Within HSE06@PBE, AlIn5P6 [P-4m2, tetragonal] (ε_[001] = +1.2%, uniaxial) is found to have a computed band gap of 1.38 eV.